With DFT (PBEsol), we obtain for ZrAgCd<sub>2</sub> [P4/mmm, #123] (in the ZrAgIn<sub>2</sub> lattice) a phonon-limited in-plane resistivity ρ<sub>ab</sub> at 300 K of 45.00 μΩ cm, a c-axis resistivity due to electron-phonon scattering at 300 K of 40.02 μΩ cm, an electron-phonon coupling strength λ of 0.685 and an average distance an electron travels between collisions at 300 K of 2.683 nm.

With DFT (r2SCAN), we obtain for SrPdCd<sub>4</sub> [P-6m2, #187] (in the SrPdAg<sub>4</sub> lattice) a phonon-limited in-plane resistivity ρ<sub>ab</sub> at 300 K of 18.02 μΩ cm, a c-axis resistivity due to electron-phonon scattering at 300 K of 11.94 μΩ cm, an electron-phonon coupling strength λ of 0.536 and an average distance an electron travels between collisions at 300 K of 8.135 nm.

Calculations on TaWMoAs<sub>3</sub> [R3, #146] (in the TaWMoP<sub>3</sub> lattice) with DFT (r2SCAN) yield a phonon-limited in-plane resistivity ρ<sub>ab</sub> at 300 K of 19.41 μΩ cm, a c-axis resistivity due to electron-phonon scattering at 300 K of 9.325 μΩ cm, an electron-phonon coupling strength λ of 0.283 and an average distance an electron travels between collisions at 300 K of 8.371 nm.

With DFT (r2SCAN), we obtain for MgHf<sub>2</sub>C [R3m, #160] a phonon-limited in-plane resistivity ρ<sub>ab</sub> at 300 K of 19.21 μΩ cm, a c-axis resistivity due to electron-phonon scattering at 300 K of 60.25 μΩ cm, an electron-phonon coupling strength λ of 0.324 and an average distance an electron travels between collisions at 300 K of 6.724 nm.

With DFT (r2SCAN), we obtain for MgAg5 [P-62m] a phonon-limited in-plane resistivity ρ<sub>ab</sub> at 300 K of 3.439 μΩ cm, a c-axis resistivity due to electron-phonon scattering at 300 K of 3.081 μΩ cm, an electron-phonon coupling strength λ of 0.196 and an average distance an electron travels between collisions at 300 K of 30.86 nm.

With DFT (r2SCAN), we obtain for CoIrSi<sub>4</sub> [R-3m, #166] a phonon-limited in-plane resistivity ρ<sub>ab</sub> at 300 K of 20.24 μΩ cm, a c-axis resistivity due to electron-phonon scattering at 300 K of 40.25 μΩ cm, an electron-phonon coupling strength λ of 0.775 and an average distance an electron travels between collisions at 300 K of 5.274 nm.

With DFT (PBEsol), we obtain for CaRu<sub>2</sub>As<sub>2</sub> [I4/mmm, #139] a phonon-limited in-plane resistivity ρ<sub>ab</sub> at 300 K of 25.54 μΩ cm, a c-axis resistivity due to electron-phonon scattering at 300 K of 13.92 μΩ cm, an electron-phonon coupling strength λ of 0.249 and an average distance an electron travels between collisions at 300 K of 10.27 nm.

Calculations on TaAgZn<sub>2</sub> [P4mm, #99] with DFT (r2SCAN) yield a phonon-limited in-plane resistivity ρ<sub>ab</sub> at 300 K of 9.235 μΩ cm, a c-axis resistivity due to electron-phonon scattering at 300 K of 15.42 μΩ cm, an electron-phonon coupling strength λ of 0.248 and an average distance an electron travels between collisions at 300 K of 13.37 nm.

Calculations on ZnRh<sub>3</sub> [I4/mmm, #139] with DFT (PBEsol) yield a phonon-limited in-plane resistivity ρ<sub>ab</sub> at 300 K of 8.743 μΩ cm, a c-axis resistivity due to electron-phonon scattering at 300 K of 20.56 μΩ cm, an electron-phonon coupling strength λ of 0.195 and an average distance an electron travels between collisions at 300 K of 11.03 nm.

With DFT (r2SCAN), we obtain for Ti3InGa2 [P4/mmm] a phonon-limited in-plane resistivity ρ<sub>ab</sub> at 300 K of 12.11 μΩ cm, a c-axis resistivity due to electron-phonon scattering at 300 K of 55.28 μΩ cm, an electron-phonon coupling strength λ of 0.247 and an average distance an electron travels between collisions at 300 K of 8.120 nm.

Calculations on VMoN [P31m, #157] (in the TiMoN lattice) with DFT (PBEsol) yield a phonon-limited in-plane resistivity ρ<sub>ab</sub> at 300 K of 78.82 μΩ cm, a c-axis resistivity due to electron-phonon scattering at 300 K of 59.58 μΩ cm, an electron-phonon coupling strength λ of 0.844 and an average distance an electron travels between collisions at 300 K of 1.705 nm.

With DFT (r2SCAN), we obtain for V4SiC2S [P-6m2] a phonon-limited in-plane resistivity ρ<sub>ab</sub> at 300 K of 33.70 μΩ cm, a c-axis resistivity due to electron-phonon scattering at 300 K of 41.96 μΩ cm, an electron-phonon coupling strength λ of 0.540 and an average distance an electron travels between collisions at 300 K of 3.878 nm.

Calculations on Ti<sub>6</sub>Al<sub>2</sub>As [P-62m, #189] (in the Ti<sub>6</sub>Ga<sub>2</sub>As lattice) with DFT (r2SCAN) yield a phonon-limited in-plane resistivity ρ<sub>ab</sub> at 300 K of 152.2 μΩ cm, a c-axis resistivity due to electron-phonon scattering at 300 K of 23.61 μΩ cm, an electron-phonon coupling strength λ of 0.489 and an average distance an electron travels between collisions at 300 K of 3.027 nm.

Calculations on BaCaMg [P4/nmm] with DFT (r2SCAN) yield a phonon-limited in-plane resistivity ρ<sub>ab</sub> at 300 K of 38.49 μΩ cm, a c-axis resistivity due to electron-phonon scattering at 300 K of 52.35 μΩ cm, an electron-phonon coupling strength λ of 0.325 and an average distance an electron travels between collisions at 300 K of 6.143 nm.

With DFT (r2SCAN), we obtain for BaRu<sub>2</sub>AsP [I4mm, #107] a phonon-limited in-plane resistivity ρ<sub>ab</sub> at 300 K of 23.00 μΩ cm, a c-axis resistivity due to electron-phonon scattering at 300 K of 39.78 μΩ cm, an electron-phonon coupling strength λ of 0.243 and an average distance an electron travels between collisions at 300 K of 9.756 nm.

Calculations on Ni<sub>5</sub>InP [P4/mmm, #123] with DFT (r2SCAN) yield a phonon-limited in-plane resistivity ρ<sub>ab</sub> at 300 K of 13.48 μΩ cm, a c-axis resistivity due to electron-phonon scattering at 300 K of 8.705 μΩ cm, an electron-phonon coupling strength λ of 0.091 and an average distance an electron travels between collisions at 300 K of 24.57 nm.